formula; symmetry; case; theory; remark; result
Hf3Ni3AlGeAs; C2221; -; r²SCAN; -; net spin moment 0.0 Bohr magnetons per atom
MnRuSn; Pnma; (013) surface; r²SCAN; -; γ_surf 1.2 J m⁻²
MgGaAlO4; Imma; -; r²SCAN; -; V/N 10 Å^3/atom
GeBrCl; R3m; -; r²SCAN; -; net spin moment 0.0 Bohr magnetons per atom
Cs4Mg3Br4Cl6; I4/mmm; -; r²SCAN; -; "r2SCAN phonon thermal conductivity in the a direction at 300 K from Boltzmann transport theory 1.45 W m-1 K-1; lattice thermal conductivity along the b axis at 300 K (BTE, r2SCAN) 1.45 W m-1 K-1; lattice thermal conductivity along [001] at 300 K obtained by solving the BTE with r2SCAN force constants 0.51 W m-1 K-1; MFP below which phonons contribute 50% of κ_lat at 300 K (r²SCAN, BTE) 5.8 nm; κL (avg., isotopically pure, 300 K, r2SCAN-BTE) 1.14 W m-1 K-1; four-phonon scattering fraction for heat-carrying modes at 300 K from the Boltzmann transport equation with r2SCAN 13.6 %"
Ti3Ni20P6; R3m; -; r²SCAN; -; V/N 11 Å^3/atom
Pa2Fe3Co; Cm; -; r²SCAN, for the best-conducting or the mean polarisation; above a zero of ε1 at 1.53 eV that is too damped to count; ħω_p of the lowest plasmon (most conductive polarisation or polarisation average) 15.00 eV
Sc3SnN; Pm-3m; (310) slab; r²SCAN; -; γ_surf 1.4 J m⁻²